Gd3O(CO3)3(OH) (C2), site: Gd6 by PBEsol, at the excited state's structure → depth of Ce³⁺'s 5d level below the conduction band 1.26 eV
vaterite-type yttrium borate (C2/c) by PBEsol, at the excited state's structure → depth of Ce³⁺'s 5d level below the conduction band 0.96 eV
SrCa<sub>2</sub>AlO<sub>4</sub>F (I4/mcm) by PBEsol, at the excited state's structure → depth of Ce³⁺'s 5d level below the conduction band 1.19 eV
lithium strontium orthosilicate (Li<sub>2</sub>SrSiO<sub>4</sub>) (P3<sub>1</sub>21) by r2SCAN+U, at the excited state's structure → depth of Ce³⁺'s 5d level below the conduction band 1.36 eV
YAl<sub>3</sub>Se<sub>6</sub> (P-31c) by r2SCAN+U, at the excited state's structure → depth of Ce³⁺'s 5d level below the conduction band 0.49 eV
tristrontium silicate (Sr<sub>3</sub>SiO<sub>5</sub>) (P4/ncc) by r2SCAN+U, at the excited state's structure → depth of Ce³⁺'s 5d level below the conduction band 1.20 eV
SrAl2S4 (Fddd) by r2SCAN+U, at the excited state's structure → depth of Ce³⁺'s 5d level below the conduction band 1.64 eV
LiGdSi<sub>2</sub>N<sub>4</sub> (I-4) by r2SCAN+U, at the excited state's structure → depth of Ce³⁺'s 5d level below the conduction band 0.76 eV
YOI (P4/nmm) by r2SCAN+U, at the excited state's structure → depth of Ce³⁺'s 5d level below the conduction band 0.54 eV
SrCaBN2Cl (Pnma) by r2SCAN+U, at the excited state's structure → depth of Ce³⁺'s 5d level below the conduction band 0.99 eV